half-Heusler SnCuMg, (100) facet, outermost layer half a plane of Cu, subsurface MgSn | r²SCAN | surface energy γ: 1.1 J m⁻²
orthorhombic CaSi2B2O8 (#62), (101) facet, outermost layer 2 O, subsurface Ca | r²SCAN | surface energy γ: 1.0 J m⁻²
tetragonal Sr3Li2 (#136), (101) facet, outermost layer Sr, subsurface Li | r²SCAN | surface energy γ: 0.4 J m⁻²
SrRhTeO6 (P-31c), (10-10) surface, ending in Te (out of RhTe) over half a plane of O, half a plane of O, Rh (out of RhTe) and Sr2O4 | r²SCAN | surface energy γ: 1.1 J m⁻²
h-Al2Ti, (131) facet, outermost layer Al2Ti, subsurface Al2Ti | r²SCAN | surface energy γ: 1.6 J m⁻²
orthorhombic Cu2Ba2O5 (#33), (110) facet, outermost layer O (out of BaO), subsurface Cu, Ba, half a plane of O, Ba (out of BaO) and BaO | r²SCAN | surface energy γ: 0.6 J m⁻²
hexagonal SnAgLa3S7 (#173), (11-20) facet, outermost layer half a plane of Ag2Sn2S2, subsurface 2 S | r²SCAN | surface energy γ: 0.8 J m⁻²
orthorhombic AlGaO3 (#33), (010) facet, outermost layer half a plane of O, subsurface half a plane of O, Al, Ga2AlO3, O, O, Ga2AlO3, Al and 2 O | r²SCAN | surface energy γ: 1.7 J m⁻²
Ag4CuF5 (I4/m), (100) surface, ending in F over Ag | r²SCAN | surface energy γ: 0.6 J m⁻²
orthorhombic barium ditelluride (BaTe2) (#62), (210) facet, outermost layer Ba, subsurface 2 Te | r2SCAN+rVV10 | surface energy γ: 0.5 J m⁻²
monoclinic HfAg2Te3 (#12), (40-1) facet, outermost layer Te, subsurface half a plane of Ag and Te | r2SCAN+rVV10 | surface energy γ: 0.4 J m⁻²
hexagonal Pt7Ca10Si3 (#193), (10-11) facet, outermost layer half a plane of Pt, subsurface Si, Ca, CaPt, Ca, Ca, Ca, Pt, PtSi, Pt, Ca, Ca, Ca, CaPt, Ca, Si, 2 Pt and Si | r²SCAN | surface energy γ: 1.0 J m⁻²
CaGe2O5 (Pbam), (100) surface, ending in 2 O over Ca | r²SCAN | surface energy γ: 1.2 J m⁻²
trigonal CuPd3Mg2 (#164), (11-20) facet, outermost layer CuPd3Mg2, subsurface CuPd3Mg2 | r²SCAN | surface energy γ: 1.3 J m⁻²
GeP3 (R-3m), (10-14) surface, ending in 2 P over P | r²SCAN | surface energy γ: 0.3 J m⁻²
L21 InAg2Gd, (110) facet, outermost layer InAg2Gd, subsurface InAg2Gd | r²SCAN | surface energy γ: 1.1 J m⁻²